r2SCAN run on CaAuPb (Pnma), (101) surface finished: surface energy = 0.63 J m⁻²
r2SCAN+rVV10 run on (100) RaSeS surface (C2/m) finished: surface energy = 0.38 J m⁻²
r2SCAN+rVV10 run on (110) RhSbO4 surface (I4_1md) finished: surface energy = 1.84 J m⁻²
r2SCAN+rVV10 run on (0001) MgSnCl6 surface (P312) finished: surface energy = 0.09 J m⁻²
r2SCAN run on (211) ScMo3 surface (Pm-3n) finished: surface energy = 2.28 J m⁻²
r2SCAN+rVV10 run on (011) Zn2NBr surface (Pna2_1), alternative slab cut finished: surface energy = 0.82 J m⁻²
r2SCAN run on SrNiSi3 (I4mm), (100) surface, no spin finished: surface energy = 0.94 J m⁻²
r2SCAN+rVV10 run on (001) CsHf2TiTe2 surface (P4/mmm), alternative slab cut finished: surface energy = 0.65 J m⁻²
r2SCAN run on (112) CaSi2 surface (I4_1/amd) finished: surface energy = 0.66 J m⁻²
r2SCAN+rVV10 run on (101) CsCaAs surface (Pnma) finished: surface energy = 0.38 J m⁻²
r2SCAN run on (010) Hf3Nb2B6 surface (Cmmm) finished: surface energy = 2.74 J m⁻²
r2SCAN+rVV10 run on (01-11) LiSnS2 surface (P-3m1) finished: surface energy = 0.23 J m⁻²
PBE run on (111) AuCu3-type LuGa3 surface finished: surface energy = 0.84 J m⁻²
r2SCAN+rVV10 run on (111) Li2PtBi surface (F-43m) finished: surface energy = 0.72 J m⁻²
r2SCAN+rVV10 run on (100) ullmannite-type PdSbS surface finished: surface energy = 0.69 J m⁻²
r2SCAN+rVV10 run on (101) PdCuH surface (P4/mmm) finished: surface energy = 1.12 J m⁻²